At the r²SCAN level, intermetallic HfTi₂Sn in P4/mmm, tetragonal shows a hafnium 5d occupation number per atom of 3.2, a hafnium 5d band centre (filled states only, Fermi level at zero) of -1.61 eV, a titanium 3d occupation number per atom of 2.9, a titanium 3d band centre (filled states only, Fermi level at zero) of -1.25 eV, a tin 5s occupation number per atom of 1.3 and a tin 5s band centre (filled states only, Fermi level at zero) of -8.30 eV.